When Mo3Se4 (R-3) is calculated with HSE06, the calculated VBM–CBM gap is 0.00 eV. As measured, it has a band gap of 0 eV (Chevrel phase, a metal, no gap).
We ran r2SCAN on a single copper impurity atom in rhombohedral CaZr₃C₂N₂ (R3̄m, no. 166) and found that its enthalpy of dissolution per Cu atom is 2.46 eV, its heat of solution of copper at its solubility limit is 2.71 eV, its Cu-induced volume change per dopant atom is 10.9 Å³ and its solution enthalpy difference (at saturation minus from the element) is 0.25 eV.